Calculated properties

With r2SCAN on HSE06 geometries, we obtain for the (Y_Al + Zn_Al) complex in AlN (aluminum nitride) (charge +1, spin 1, about C1 symmetry, nucleus: Al with 4 N at 1.87 to 1.91 Å, 4.61 Å from the atom with the most spin) a ²⁷Al nuclear quadrupole coupling constant (NQCC) of 4.51 MHz and a Voronoi spin population of the atom of -0.003 electrons.

Calculations on the (Ca_Al + Zn_Al) complex in α-alumina (charge -1, spin 1/2, about C1 symmetry, nucleus: Al with 6 O at 1.85 to 1.96 Å, 1.91 Å from the atom with the most spin) with DD-PBE0 on HSE06 geometries yield a ²⁷Al nuclear quadrupole coupling constant (NQCC) of 3.85 MHz and a Voronoi spin population of the atom of 0.002 electrons.